DFT results

anatase TiO2, (001) film at +2% biaxial strain, space group I41/amd, the ideal anatase cell's axes a ≤ b, single domain at 0 K and fixed strain
functional: DFT (LDA)
remark: the same calculation in r2SCAN+rVV10 missed its lab check
mean static permittivity: 70.3
static permittivity normal to the film: 26.4
static permittivity along a: 92.2
static permittivity along b: 92.2
static permittivity along c: 26.4

polar orthorhombic HfO2 (space group 29) with a cation-site Si fraction of 9.38%, cell and ions relaxed to zero stress, single Hf29Si3O64 SQS cell
functional: DFT-PBEsol
remark: the cell is held, and may deform if free
mean static permittivity (at fixed strain): 29.0
static permittivity along the long axis a (at fixed strain): 19.6
static permittivity along b (at fixed strain): 31.1
static permittivity along the polar axis c (at fixed strain): 36.4

polar orthorhombic Hf0.5Zr0.5O2 (space group 29) with a cation-site Ti fraction of 25%, cell and ions relaxed to zero stress, single Hf12Zr12Ti8O64 SQS cell
functional: r²SCAN+rVV10
mean static permittivity (at fixed strain): 33.0
static permittivity along the long axis a (at fixed strain): 25.6
static permittivity along b (at fixed strain): 37.8
static permittivity along the polar axis c (at fixed strain): 35.5

anatase TiO2 with 2 Sc for Ti and 1 O vacancy in 12 formula units, lowest arrangement found, stress-free, space group P1, the ideal anatase cell's axes a ≤ b, single domain at 0 K and fixed strain
functional: DFT-PBEsol
remark: the same calculation in r2SCAN+rVV10 missed its lab check; the cell is polar, so this may be a frozen ferroelectric's response
mean static permittivity: 35.7
static permittivity along a: 41.3
static permittivity along b: 43.2
static permittivity along c: 22.7

(Y, Ta) co-doped monoclinic ZrO2 (P21/c) with 12.5% Y and 12.5% Ta on the cation sites, cell and ions relaxed to zero stress, single Zr24Y4Ta4O64 SQS cell
functional: DFT (LDA)
mean static permittivity (at fixed strain): 20.0
lowest principal static permittivity (at fixed strain): 16.1
middle principal static permittivity (at fixed strain): 20.9
highest principal static permittivity (at fixed strain): 23.0

HfO2, tetragonal, S.G. P42/nmc, 6.25% of cation sites occupied by Ti, in-plane lattice fixed to the polar phase's (111) plane at -1% biaxial strain, most stable orientation of this phase, one Hf30Ti2O64 special quasirandom structure
functional: r²SCAN+rVV10
remark: this method missed its lab check; the tetragonal cell is distorted, and is tetragonal only on average; linear only in small fields
mean static permittivity (at fixed strain): 35.2
static permittivity normal to the film (at fixed strain, with its fourfold axis at about 55° to the film's normal): 31.0
lowest principal static permittivity (at fixed strain): 18.2
middle principal static permittivity (at fixed strain): 36.4
highest principal static permittivity (at fixed strain): 51.1

tetragonal (P42/nmc) ZrO2 with Mg on 3.12% of the cation sites and W on 3.12% of the cation sites, stress-free, one quasi-random Zr30MgWO64 cell
functional: DFT (r2SCAN)
remark: the same calculation in r2SCAN+rVV10 missed its lab check
mean static permittivity (at fixed strain): 57.7
lowest principal static permittivity (at fixed strain): 19.2
middle principal static permittivity (at fixed strain): 72.9
highest principal static permittivity (at fixed strain): 81.1

polar orthorhombic (Pca21) ZrO2 with Ga on 12.5% of the cation sites and compensating vacancies on 3.12% of the O sites, (111) film at +2% biaxial strain, one quasi-random Zr28Ga4O62 cell
functional: r²SCAN+rVV10
remark: not checked against measurements; the polar phase is strongly distorted
mean static permittivity (at fixed strain): 29.7
static permittivity normal to the film (at fixed strain): 28.6
mean optical permittivity: 4.85
static permittivity along the long axis a (at fixed strain): 20.1
static permittivity along b (at fixed strain): 30.4
static permittivity along the polar axis c (at fixed strain): 38.5

tetragonal (P42/nmc) Hf0.5Zr0.5O2, clamped to the polar phase's (111) plane at +1% biaxial strain, in its own lowest orientation, one quasi-random Hf16Zr16O64 cell
functional: DFT-PBEsol
remark: the same calculation in r2SCAN+rVV10 missed its lab check; functionals disagree widely
mean static permittivity (at fixed strain): 76.3
static permittivity normal to the film (at fixed strain, with its fourfold axis at about 55° to the film's normal): 47.2
lowest principal static permittivity (at fixed strain): 18.5
middle principal static permittivity (at fixed strain): 66.2
highest principal static permittivity (at fixed strain): 144.1

P42/nmc Hf0.5Zr0.5O2 containing 12.5 cation% Nb and compensating cation vacancies on 3.12% of the cation sites, cell and ions relaxed to zero stress, single Zr14Hf13Nb4O64 SQS cell
functional: DFT-PBEsol
remark: the same calculation in r2SCAN+rVV10 missed its lab check; the tetragonal cell is distorted, and is tetragonal only on average; linear only in small fields
mean static permittivity (at fixed strain): 47.1
lowest principal static permittivity (at fixed strain): 22.4
middle principal static permittivity (at fixed strain): 56.7
highest principal static permittivity (at fixed strain): 62.2

polar Pca2₁ Hf0.5Zr0.5O2 with cation-site fractions of 12.5% Sc and 12.5% Ta, cell and ions relaxed to zero stress, single Hf12Zr12Sc4Ta4O64 SQS cell
functional: hybrid DFT (HSE06)
mean static permittivity (at fixed strain): 23.5
static permittivity along the long axis a (at fixed strain): 20.4
static permittivity along b (at fixed strain): 25.5
static permittivity along the polar axis c (at fixed strain): 24.6

polar orthorhombic (Pca21) Hf0.5Zr0.5O2 with Ga on 6.25% of the cation sites and compensating vacancies on 1.56% of the O sites, (001) film at +2% biaxial strain, one quasi-random Hf15Zr15Ga2O63 cell
functional: DFT (LDA)
remark: not checked against measurements
mean static permittivity (at fixed strain): 26.2
static permittivity normal to the film (at fixed strain): 28.3
mean optical permittivity: 5.26
static permittivity along the long axis a (at fixed strain): 21.4
static permittivity along b (at fixed strain): 28.8
static permittivity along the polar axis c (at fixed strain): 28.3

polar orthorhombic (Pca21) ZrO2 with La on 6.25% of the cation sites, Y on 6.25% of the cation sites and compensating vacancies on 3.12% of the O sites, stress-free, one quasi-random Zr28La2Y2O62 cell
functional: r²SCAN+rVV10
remark: the polar phase is strongly distorted; linear only in small fields
mean static permittivity (at fixed strain): 31.0
static permittivity along the long axis a (at fixed strain): 22.6
static permittivity along b (at fixed strain): 27.9
static permittivity along the polar axis c (at fixed strain): 42.6

Al-doped m-ZrO2 (P21/c), 6.25 cat% Al, with 1.56% compensating O vacancies, in-plane lattice fixed to the polar phase's (001) plane at -3% biaxial strain, most stable orientation of this phase, one Zr30Al2O63 special quasirandom structure
functional: DFT (LDA)
remark: not checked against measurements
mean static permittivity (at fixed strain): 18.5
static permittivity normal to the film (at fixed strain, with its long axis along the film's normal and its twofold axis in the film's plane): 15.8
mean optical permittivity: 5.22
lowest principal static permittivity (at fixed strain): 15.5
middle principal static permittivity (at fixed strain): 19.0
highest principal static permittivity (at fixed strain): 21.1

tetragonal P42/nmc Hf0.5Zr0.5O2 with Sr substituting 3.12% of the cation sites and charge-compensating vacancies on 1.56% of the O sites, in-plane lattice fixed to the polar phase's (111) plane at +3% biaxial strain, most stable orientation of this phase, one Zr16Hf15SrO63 special quasirandom structure
functional: DFT (LDA)
remark: the same calculation in r2SCAN+rVV10 missed its lab check; the tetragonal cell is distorted, and is tetragonal only on average
mean static permittivity (at fixed strain): 27.0
static permittivity normal to the film (at fixed strain, with its fourfold axis at about 55° to the film's normal): 26.0
lowest principal static permittivity (at fixed strain): 19.6
middle principal static permittivity (at fixed strain): 29.4
highest principal static permittivity (at fixed strain): 32.0

monoclinic (P21/c) HfO2 with Cr on 18.8% of the cation sites and compensating vacancies on 4.69% of the O sites, stress-free, one quasi-random Hf26Cr6O61 cell
functional: DFT-PBEsol
mean static permittivity (at fixed strain): 18.2
lowest principal static permittivity (at fixed strain): 15.5
middle principal static permittivity (at fixed strain): 19.0
highest principal static permittivity (at fixed strain): 20.0